{"compound": "aluminum nitride", "system": "C dopant on a N site next to a Ti dopant on an Al site, charge -1, spin 1/2, about Cs symmetry, nucleus: Al with 4 N at 1.87 to 1.90 Å, 3.03 Å from the atom with the most spin, mean of 2 alike", "method": "r²SCAN on HSE06 geometries", "remark": "the isotropic part lacks core polarization", "²⁷Al Fermi contact coupling A_iso [MHz]": 18.2, "axial part b of the aluminum-27 hyperfine interaction (A∥ = A_iso + 2b) [MHz]": 0.75}